Simulation summary

| compound | case | functional | remark | result |
|---|---|---|---|---|
| amorphous In-Ga oxide (In:Ga = 2:1) | O atom (neighbours Ga at 1.92 Å (which has 6 O), Ga at 1.97 Å (5 O), In at 2.06 Å (5 O); 2.52 Å from the defect) at an O vacancy (charge 0; the missing O was bonded to 2 In and 1 Ga; nearest metals Ga at 1.5 Å, In at 1.9 Å, In at 2.4 Å, In at 3.2 Å and Ga at 3.3 Å) | HSE06 on r2SCAN geometries | such values missed their lab check; a learned potential made the glass | nuclear quadrupole coupling constant C_Q of ¹⁷O 4.24 MHz; asymmetry η_Q of the quadrupole coupling tensor 0.48 |
| (001) SnF₄ | reaction Sn* + 4 F* + 2 NH3(g) → Sn vacancy + SnF4(NH3)2(g) at a top Sn atom (originally bonded to 6 F), simulation cell with a 1.65 nm² cross-section parallel to the surface | rev-vdW-DF2//r2SCAN+rVV10 | not checked against measurements | overall energy of reaction per atom etched 1.04 eV |
| zeta-Nb₂O₅ | selenium-on-oxygen substitution, occupying 8f with 2 Nb neighbours at an average 1.94 Å | r2SCAN with HSE06 band edges | a further charge may be stable | most positive thermodynamically stable charge state 6 e; lowest stable net charge 0.00 e |
| 3C-SiC | rhodium-on-silicon substitution, 3C polytype, charge 0, spin 1/2, about C3v symmetry, nucleus: C with 4 Si at 1.89 Å, 5.68 Å from the atom with the most spin | r2SCAN on HSE06 geometries | - | net spin within the atom's Voronoi cell 0.002 electrons |
| amorphous In-Ga-O with In:Ga = 1:2 | O atom (bonded to 1 In and 2 Ga; 3.64 Å from the defect) at interstitial H (charge -1; as a hydroxyl; nearest metals Ga at 2.5 Å, Ga at 2.5 Å, Ga at 2.5 Å, Ga at 2.6 Å and In at 2.8 Å) | r²SCAN | such values missed their lab check; a learned potential made the glass; metals trap two of the electrons, and in HSE06 such forms are almost never as stable as charge +1; includes a lasting rearrangement of the glass | nuclear quadrupole coupling constant C_Q of ¹⁷O 4.26 MHz; asymmetry η_Q of the quadrupole coupling tensor 0.53 |
| amorphous In-Zn oxide (In:Zn = 2:1) | O atom (bonded to 2 In and 2 Zn at 2.01 to 2.25 Å), defect-free, quenched sample 5 | HSE06 on r2SCAN geometries | such values missed their lab check; a learned potential made the glass | nuclear quadrupole coupling constant C_Q of ¹⁷O 1.46 MHz |
| reaction Al(C2H5)2(Cp)* → Al(C2H5)(Cp)* + C2H5* on Al/Cu-terminated η2-CuAl(001) (axes b < c < a) | - | RPBE//rev-vdW-DF2 | the top lies below the separated reactants or products | transition-state energy relative to the gas-phase reactant 0.08 eV |
| aqueous cleavage of the Si-H bond of Si-H at a corner of a ten-atom cage cut from silicon and capped with H, as on a (111) face (a cluster model of silicon) by acid hydrolysis with H3O⁺ | 1 M etchant, +3 explicit H2O, direct reaction, no adduct formed | r2SCAN-D4/SMD//B3LYP-D4 | this method missed its lab check; the change with temperature is unreliable; probably too high, as the hydronium must stay beside the bond | log10(k_Eyring/s⁻¹) per bond at 80 °C with 1 mol/L etchant -13.2; log10(k_Eyring/s⁻¹) per bond at 160 °C with 1 mol/L etchant -10.2 |
| hydroxylated (1̄11)-oriented monoclinic HfO₂ surface with 2.3 × 10¹⁴ terminal and 2.3 × 10¹⁴ bridging OH per cm² | band of the Hf-O stretch of OH bonded to two Hf (mixed with the bend of OH bonded to two Hf; the higher in wavenumber of 2 such; one mode per cell) at the reacting site after the step O-H* + HfCl4 → O-HfCl3* + HCl, cell covering 1.3 square nanometres | PBEsol | not checked against measurements; the product may have lower forms; less sure, as it couples to atoms that were held; rough, from few k-points | absolute IR intensity A per cell (E ∥ surface, both directions summed) 84 km/mol |
| cassiterite (SnO₂) | mercury-on-tin substitution, total magnetization (μB): 2 for q = 0, 1 for q = -1 | DD-r2SCAN + one-dimensional multiphonon theory with HSE06 coupling | other routes probably dominate; such values missed their lab check badly, and real capture can be far faster | σ_p(T = 300 K) for direct multiphonon capture of a hole at a defect of charge -1 3.7e-22 cm² |
| bare m-ZrO₂(1̄11) | band of the antisymmetric Si-C stretch of CH3 bonded to Si (mixed with the rock of CH3 bonded to Si; 2 modes per cell) at the reacting site after the step SiMe3(NMe2) → SiMe3* + NMe2*, cell covering 1.3 square nanometres | r2SCAN+rVV10 | such values missed their lab check in r2SCAN+rVV10; the product may have lower forms | intensity-weighted mean harmonic frequency 681 cm^-1; harmonic frequency with H replaced by D 555 cm^-1 |
| reaction HI* → H* + I* on Ru(0001) precovered with 1.3 hfac per nm² | 1.59 nm² cell, hfac: hexafluoroacetylacetonate | harmonic transition-state theory on rev-vdW-DF2 | this method missed its lab check on clean surfaces' barriers; the saddle is mainly another motion than the bond's breaking | log10 of the forward rate constant in s⁻¹ at 200 °C 12.4; log10 of the forward rate constant in s⁻¹ at 300 °C 12.5; log10 of the forward rate constant in s⁻¹ at 400 °C 12.5; lg(k_rev/s⁻¹) at 300 °C, site-normalised, unit coverages -6.1 |
| pseudomorphic Si0.5Ge0.5 on Si(001) | Si atom (bonded to 3 Si at 2.36 to 2.47 Å; 2.1 Å from the defect's centre; 0.6 Å into the Si0.5Ge0.5 from the interface) at a Si vacancy (charge 0; 2.1 Å into the Si0.5Ge0.5 from the interface) in a stack | HSE06 | one small model of the interface | ground-state intrinsic atomic orbital (IAO) charge on the silicon atom -0.01 e |
| amorphous In-Ga-Zn-O (In:Ga:Zn = 1:4:1) | O atom (bonded to 2 In and 1 Ga; 3.24 Å from the defect) at an O vacancy with one H 2.0 Å away (charge -1; as H on metal; the missing O was bonded to 1 In and 2 Ga; the metals nearest to the vacant site are Ga at 1.5 Å, In at 1.6 Å, Ga at 2.3 Å, Ga at 3.3 Å and Zn at 3.6 Å) | r²SCAN | not checked against measurements; a learned potential made the glass; metals trap two of the electrons, and in HSE06 such forms are almost never as stable as charge +1; without the cell's charged background, about 0.2 eV higher per unit of positive charge; with the core hole its sign may differ | O 1s binding energy shift without final-state effects, relative to the O average in the defect-free film -0.04 eV; initial-state ΔBE(O 1s) vs. the same atom without the defect -0.16 eV |
| amorphous In-Ga-Zn-O (In:Ga:Zn = 10:1:1) | O atom (bonded to 3 In; 2.91 Å from the defect) at an O vacancy (charge +2; the missing O was bonded to 4 In; nearest metals In at 2.1 Å, In at 2.2 Å, In at 2.5 Å, In at 2.6 Å and Zn at 3.4 Å) | r²SCAN | not checked against measurements; a learned potential made the glass; without the cell's charged background, about 0.2 eV higher per unit of positive charge; with the core hole its sign may differ | O 1s binding energy shift without final-state effects, relative to the O average in the defect-free film 0.07 eV; initial-state ΔBE(O 1s) vs. the same atom without the defect 0.21 eV |
| gas-phase protolysis YCp3 + HI → YCp2I + CpH | - | r2SCAN-D4//ωB97X-D3(BJ) | the same calculation in ωB97M-V missed its lab check on activation energies | enthalpy of activation at 298 K (singlet pathway, from separated reactants) -18.5 kJ/mol |